CCSD(T)//ωB97X-D3(BJ) gives the gas-phase ion-pair formation e⁻ + GaHCl2 → GaHCl⁺ + Cl⁻ + e⁻ (remark: not checked against measurements) a minimum energy thermochemically required for the reaction at 0 K of 8.36 eV.
HSE06 on r²SCAN geometries predicts that an O atom (bonded to 1 In, 1 Ga and 1 Zn; 2.92 Å from the defect) at an O vacancy holding one H (charge -1; as H on metal; the missing O was bonded to 1 In, 1 Ga and 1 Zn; nearest metals Ga at 1.7 Å, Zn at 1.9 Å, Zn at 2.9 Å, In at 3.2 Å and In at 3.6 Å) in amorphous InGaZnO₄ with a low mass density of 5.24 g cm⁻³ (remark: such values missed their lab check; a learned potential made the glass; it may ionize in a larger cell; metals trap two of the electrons, and in HSE06 such forms are almost never as stable as charge +1) has a ¹⁷O C_Q of 4.71 MHz.